Computed values

O-site C with added H close to the a-HfO₂/a-InGaZnO₄ interface, 3.7 Å into the amorphous InGaZnO4 from interface 2
functional: DFT-r2SCAN
remark: one site in one model; shallow levels aren't counted; the passivant doesn't stay bonded at the defect; includes a wider rearrangement of the stack; its depth differs with its charge
stable charge state across the a-InGaZnO₄ band gap: 7 e

La_Al defect near the interface between amorphous Al₂O₃ and the amorphous InGaZnO₄ beneath it, 0.7 Å into the amorphous InGaZnO4 from interface 2, at a site bonded to 4 O
functional: DFT-r2SCAN
remark: one site in one model; shallow levels aren't counted; includes a wider rearrangement of the stack
stable charge state across the a-InGaZnO₄ band gap: 0.00 e